Calculations on MgGa₂S₂Se₂ (P1) with r²SCAN yield a calculated Eg (direct) of 2.816 eV.

With r²SCAN+D3(BJ), we obtain for W₂ReSSe₅ (Cm) ((001) plane strained biaxially by +3%, remaining dimensions unchanged) an average nearest-neighbor distance of 2.474 angstrom, a shortest center-to-vertex distance in the Re coordination polyhedron of 2.379 angstrom and a longest Re–neighbour distance in the first coordination sphere of 2.550 angstrom.

With PBEsol, we obtain for the Pd-Sn compound Pd₂Sn₃ (P3̄m1) a formation enthalpy of -0.37 eV/atom.

With PBEsol, we obtain for HfTi2SiC4 (P3m1) a V/N of 12.8 Å^3/atom.